DFT results

NbCo6Al5 (#65), neutral Co vacancy (next to 7 Al, 6 Co and 1 Nb), 36-atom cell, from the pure elements | SOGGA (remark: doubtful: it includes the strain energy of another functional's geometry) | formation energy E_f: 1.2 eV
Cs2CoS2F (#164), neutral Co-on-S antisite, 24-atom cell, from the pure elements | GGA-PBEsol (remark: doubtful) | formation energy E_f: 2.7 eV
Ca2Rh3PtSn4 (#115), neutral Pt-on-Rh antisite (4-fold site), 30-atom cell, from the pure elements | BEEF-vdW (remark: doubtful: it includes the strain energy of another functional's geometry) | formation energy E_f: 0.0 eV
In4GaAl3N8 (#6), neutral In vacancy (site 3 of 4), 32-atom cell, from the pure elements | r2SCAN+rVV10 (remark: doubtful: it includes the strain energy of another functional's geometry) | formation energy E_f: 6.2 eV